First-principles data

According to r2SCAN meta-GGA, a Pt-for-Nb substitution in NbAl3 in I4/mmm, #139 (remark: not checked against measurements) has a solution energy of Pt relative to bulk Pt and bulk Nb of 0.54 eV.
At the optB86b-vdW on r²SCAN geometries level, interstitial Co in RuSi in Pm-3m (remark: not checked against measurements; a structure wasn't relaxed in its final electronic state) shows an E_sol(Co) vs. bulk Co of 5.20 eV.